Computed values

compound  symmetry  functional  result
Dy2NiCu3Si4  P-4m2  r²SCAN  crystallographic density Dx 7.47 g/cm³; E_hull (compound itself excluded from the hull) 0 meV/atom; density of states at the Fermi energy 0.30 per eV per atom
Sn5Sb6  R-3m  r²SCAN  crystallographic density Dx 6.75 g/cm³; E_hull (compound itself excluded from the hull) 33 meV/atom; energy of cohesion 2.85 eV atom⁻¹; density of states at the Fermi energy 0.37 per eV per atom
Zr3C2Cl2  P3m1  r²SCAN  crystallographic density Dx 5.08 g/cm³; E_hull (compound itself excluded from the hull) 25 meV/atom; energy of cohesion 6.49 eV atom⁻¹; density of states at the Fermi energy 0.18 per eV per atom
Cr2Al4SiB2  Cmmm  r²SCAN  crystallographic density Dx 3.91 g/cm³; E_hull (compound itself excluded from the hull) 106 meV/atom; energy of cohesion 4.38 eV atom⁻¹; density of states at the Fermi energy 0.38 per eV per atom
PrCu2Ga3  P6/mmm  r²SCAN  crystallographic density Dx 7.79 g/cm³; E_hull (compound itself excluded from the hull) 45 meV/atom; density of states at the Fermi energy 0.28 per eV per atom
Tl3AsTe3  P2_13  r2SCAN+rVV10  crystallographic density Dx 7.62 g/cm³; E_hull (compound itself excluded from the hull) 3 meV/atom; energy of cohesion 2.75 eV atom⁻¹
Nb6V3O11  C2  r2SCAN+U  crystallographic density Dx 6.26 g/cm³; E_hull (compound itself excluded from the hull) 17 meV/atom
Ac4Cd5In3  P3m1  r2SCAN+rVV10  crystallographic density Dx 8.33 g/cm³; energy of cohesion 3.00 eV atom⁻¹; density of states at the Fermi energy 0.647 per eV per atom